Computed values

crystal	case	method	shortest hydrogen–copper distance, from the molecule to the surface [angstrom]	elevation of the precursor's Hf above the highest non-hydrogen atom of the undisturbed layer [angstrom]	net Bader charge on the adsorbed molecule [e]
clean (111) surface of copper	tetrakis(dimethylamido)hafnium adsorbed on a full inhibitor layer of pyridine (bound by pyridine → C5H4N* + ½ H2; 4.7 per nm²), less one molecule per cell,, 1.48 nm² cell	r2SCAN+rVV10	2.67	2.0	-0.02